Computed values

compound & system & theory & remark & bond distance of the new Pt–F bond in the final state [angstrom] \\
\hline
Pt(111), with a quarter layer of O in fcc hollows (2×2) & etch step *Pt + *OH + HF(g) → *Pt-F + H2O(g) (HF turning OH into H2O; once the site has reacted with 1 HF), 1.07 nm² supercell & r2SCAN+rVV10 & its electronic state is in doubt & 1.95 \\